Simulation summary

Compound, Case, Method, Remark, "Binding energy relative to 2 separated H interstitials 4.9 Å deep in amorphous In2O3 (positive for binding), with the Fermi level at the a-In2O3 VBM [eV]", "Binding energy relative to 2 separated H interstitials 4.9 Å deep in amorphous In2O3 (positive for binding), with the Fermi level at the a-In2O3 midgap [eV]", "Interstitial-H binding energy (positive if bound) relative to 2 separate H_i 4.9 Å into amorphous In2O3, Fermi energy at the a-In2O3 CBM [eV]"
V_In–2H complex near the interface of a-HfO2 on a-In2O3, "3.0 Å deep in a-In2O3, measured from interface 1", r²SCAN, one site in one model; includes a wider rearrangement of the stack; not checked against measurements, -0.83, 0.27, 0.58